monoclinic MoTiSe₄ (P2/m, #10) / rVV10 (remark: doubtful) / DOS at the Fermi level 0.615 states/eV per atom
hexagonal ordered InSe₀.₅S₀.₅ (P6₃mc, #186) / PBE+D3(BJ) (remark: without LO-TO splitting) / highest-frequency Γ mode without LO–TO splitting 272 cm-1
tetragonal NaGaH₄ (sodium gallium hydride) (P4₂/nmc, #137) / HSE06@PBE / calculated band gap E_g 4.73 eV
orthorhombic AlB₃N₄ (Imm2, #44) / LDA (remark: doubtful: it includes the strain energy of another functional's geometry) / formation energy -1.28 eV/atom
cubic Li₄NBr (P4̄3m, #215) / PET-OMat-S (machine-learned potential) / formation energy -0.59 eV/atom
tetragonal HfGeSi₄N₈ (I4̄, #82), under uniaxial strain of +1% in the [001] direction / PBEsol / elastic strain energy 0.276 meV per atom / uniaxial normal stress (compression negative) 0.926 GPa
hexagonal ordered W₀.₅Mo₀.₅STe (P6̄m2, #187) / rev-vdW-DF2 / volume 21.3 Å³/atom
tetragonal SnZrBa₂O₆ (P4/mmm, #123) / WC / orientationally averaged effective hole mass (harmonic average) 1.344 m₀
ordered In₀.₇₅Ga₀.₂₅Se, freestanding sheet, uniaxial strain ε_yy = +2.4%, y in-plane and ⊥ shortest lattice vector / PBE / lattice constant a 3.978 angstrom / b lattice parameter 7.111 angstrom / mean nearest-neighbour (NN) spacing 2.617 angstrom / distance between the outermost atomic planes 5.313 angstrom / shortest center-to-vertex distance in the Se coordination polyhedron 2.531 angstrom / longest Se–X distance (X = first-shell neighbor) 2.727 angstrom
cubic perovskite calcium zirconate / WC (remark: doubtful) / orientationally averaged effective hole mass (harmonic average) 1.264 m₀
zinc-blende molybdenum mononitride / PBE / density of electronic states g(E) within roughly 0.2 eV on either side of the Fermi level 1.081 states/eV per atom / average v_F 3.723 10⁵ m/s / total-energy difference E − E_P63/mmc 324.1 meV per atom
cubic PdTe₂ (palladium ditelluride) (Pa3̄, #205), under 1 GPa / MACE-MPA-0 (machine-learned potential) (remark: without LO-TO splitting) / highest-frequency Γ mode without LO–TO splitting 142 cm-1
hexagonal Mo₂WTaSe₈ (P6̄m2, #187), -1% (112̄0) biaxial strain / LDA / density of electronic states g(E) within roughly 0.4 eV on either side of the Fermi level 0.203 states/eV per atom
gamma-titanium monohydride (P4₂/mmc, #131), +1.5% (001) biaxial strain / PW91 / calculated band gap E_g 0.00 eV
monoclinic ordered Si₀.₅Ge₀.₅ (Cm, #8), under 2 GPa / GFN1-xTB (tight binding) / volume 23.3 Å³/atom
Cd3Zn3STe5 (Cm) / PBEsol / lattice constant a 22.64 angstrom / b lattice parameter 4.322 angstrom / unit-cell edge length c 7.173 angstrom / D_calc 5.695 g/cm^3 / mean nearest-neighbour (NN) spacing 2.593 angstrom / conventional unit-cell parameter β 90.47 deg